LAK on r2SCAN geometries gives an O atom (bonded to 3 Ga; 2.79 Å from the defect) at an O vacancy (charge +2; the missing O was bonded to 2 Ga and 1 Zn; nearest metals Ga at 2.5 Å, Ga at 2.9 Å, Zn at 3.0 Å, Ga at 3.6 Å and In at 3.8 Å) in low-density amorphous structure of InGaZnO4 at 4.75 grams per cubic centimetre (remark: such values missed their lab check; a learned potential made the glass) a ¹⁷O quadrupolar coupling constant C_Q of 4.55 MHz.